DFT results

At the PBEsol level, ordered CdS0.6Se0.4 (R3m, no. 160) shows a volume of 26.0 Å³/atom.
According to r²SCAN, In1 La1 Mg1 O4 (I4mm, no. 107) (in the unit cell of MgLaYO4) has a mean electron mass of 0.31 m_e.
At the GLLB-SC level, In1 N3 Y2 (P-3m1, no. 164) (uniaxially strained by -2% along [0001]) shows a theoretical smallest direct gap of 2.399 eV.
At the PBEsol level, KNbS2 (P63/mmc) shows a lowest optical phonon at the zone centre (negative if imaginary) of 52.85 cm⁻¹.
At the GLLB-SC level, a sheet of GeBiSbTe4 shows a mean electron mass of 0.11 m_e.
According to PET-OMat-S (machine-learned potential), Mo1 N2 Nb1 (P3m1, no. 156) has a bulk modulus of 239 GPa.
According to PBEsol, cubic BaTiO3 (Pm-3m) (-2.4% uniaxial strain along [111]) has a lattice constant a of 3.953 Å, a density of 6.273 g/cm³, a mean distance to the nearest neighbour of 2.135 Å, a shortest distance from Ti to its first shell of neighbours of 1.976 Å, a longest distance from Ti to its first shell of neighbours of 1.976 Å and a mean transverse strain of 0.545 %. In experiments on unstrained BaTiO3 (cubic perovskite, Pm-3m), a = 3.996 Å. In experiments on unstrained BaTiO3 (cubic, Pm-3m), the density is 6.02 g/cm³.
At the PBEsol level, K4PCl (R-3m) (remark: doubtful) shows a density of states within about 0.2 eV of the Fermi level of 0.117 states/eV per atom.
According to LDA, orthorhombic cesium aluminum hydride has a mean electron mass of 1.03 m_e.
According to PBE, TiNbN2 (P4/mmm) (+1% uniaxial strain along [110]) has a density of states within about 0.2 eV of the Fermi level of 0.459 states/eV per atom, a mean Fermi velocity of 7.968 10⁵ m/s, an energy relative to the unstrained cell of 1.723 meV/atom and a uniaxial stress, positive in tension of 5.769 GPa.
According to r2SCAN+D3(BJ), Mo1 S2 Se2 W1 (P-3m1, no. 164) (uniaxially strained by -0.5% along [1-100]) has a mean transverse strain of 0.092 %.
According to rev-vdW-DF2, MoReS2Te2 (P-6m2) (at 3 GPa) has a volume of 20.8 Å³/atom.